Calculated properties

[DFT-r2SCAN] wurtzite CdS (P63mc) with In on 1.39% of the Cd sites (2.8×10²⁰ cm⁻³), periodic array of neutral dopants, at the undoped r2SCAN+rVV10 lattice, no spin-orbit coupling (remark: not checked against measurements): dopant-induced energy shift of the lowest-lying state split from the valence-band edge = -0.250 eV, lowest-sublevel spectral weight of the split valence band edge Ev = 7 %, Ev(doped) − Ev(undoped) for the second-lowest sublevel of the split edge = -0.002 eV, spectral weight in the next-to-lowest level arising from valence band edge splitting = 91 %